When an ordered monolayer of the phosphonic acid C8H19O3P (R-PO(OH)2 → RPO3* + H2, R = octyl) on clean Cu(111) (5.21 molecules/nm², 2 per cell) is calculated with rev-vdW-DF2 (remark: includes a rearrangement of the surface), the number of gauche torsions along the tails, Ng is 0 per cell, the average number of molecule–surface bonds is 5 per molecule and the mean d(O_mol–Cu_surf) is 2.03 Å.
We ran DFT-HSE06 on interstitial P in zinc-blende ZnSe in F-43m (remark: a lower state may be missing; a further charge may be stable; this method missed its lab check) and found that its lowest charge state that is stable is -1 e.
When the aqueous cleavage of the Si-O bond of SiF3-OH by acid hydrolysis with H3O⁺ (3 further explicit waters, etchant at 1 mol/L, associative path) is calculated with LC-ωPBE-D3(BJ)/SMD//B3LYP-D4 (remark: this method missed its lab check; the change with temperature is unreliable; probably too high, as the hydronium must stay beside the bond), the log10 of the Eyring rate constant per bond (s⁻¹) at 80 °C and 1 M etchant is 1.1 and the log10 of the Eyring rate constant per bond (s⁻¹) at 160 °C and 1 M etchant is 1.1.
When the F–As complex (F_N–As_N) in wurtzite GaN in P63mc, no. 186 (charge 0, atom: As with 4 Ga at 2.27 to 2.33 Å, part of the defect) is calculated with HSE06 ΔSCF on r²SCAN geometries (remark: such values missed their lab check), the As 3d XPS chemical shift vs. As on the Ga site (q = +2) is -5.11 eV.